Computed values

Compound	Symmetry	System	Theory	Remark	Result	measured
WMoS2Se2	P-6m2, No. 187	-	optB88-vdW	-	mean electron effective mass 0.66 electron masses	-
Cs2Ge2Br3I3	Cm, No. 8	(001) plane strained biaxially by -3.6%	DFT (PBEsol)	doubtful: the gap is so narrow that the bands may be crossed or inverted	calculated smallest direct gap 0.363 eV	-
ordered Si0.5Ge0.25Sn0.25	P-4m2, No. 115	(110) biaxial strain, ε∥ = +1%, ε⊥ = 0	GFN1-xTB (tight binding)	-	lowest optical phonon at the zone centre (negative if imaginary) 46.45 cm⁻¹	-
hexagonal diamond elemental silicon	P63/mmc, No. 194	-	GFN1-xTB (tight binding)	-	shear modulus (Hill average) 44.86 GPa; Young's modulus (Hill average) 114.0 GPa; energy relative to the diamond structure 17.49 meV/atom; Poisson's ratio (Hill average) 0.271; Vickers hardness (empirical estimate) 6.774 GPa	Si (Fd-3m): shear modulus 68.1 GPa (Voigt average of single-crystal constants), Young's modulus 161 GPa (polycrystal); Si (diamond cubic, Fd-3m): Poisson's ratio 0.28 (300 K, (100) orientation); Si (diamond, Fd-3m): Knoop hardness 1150 kgf/mm² (300 K)
Na4Sb3Br3	Cm, No. 8	-	PET-OMAD-S (machine-learned potential)	-	formation energy -0.80 eV per atom	-
Hf3Si3N8	Pm, No. 6	-	PET-OMat-S (machine-learned potential)	-	formation energy -1.14 eV per atom	-
lutetium orthotantalate	Cmmm, No. 65	-	MACE-MPA-0 (machine-learned potential)	-	lowest optical phonon at the zone centre (negative if imaginary) -83.27 cm⁻¹	-
Pt4Zn3Ga3	P2/m	-	DFT (PBE)	-	lattice constant a 5.294 Å; lattice constant b 4.257 Å; lattice constant c 7.412 Å; density 11.79 g/cm³; mean distance to the nearest neighbour 2.544 Å; β of the conventional cell 90.12 °	-